First-principles data

[vdW-DF] La2Cu2GeSn (P-6m2, No. 187): density of states within about 0.2 eV of the Fermi level = 0.470 states/eV per atom
[r2SCAN+SOC] Pd3Cu (I4/mmm, No. 139): density of states within about 0.2 eV of the Fermi level = 1.274 states/eV per atom, mean Fermi velocity = 2.454 10⁵ m/s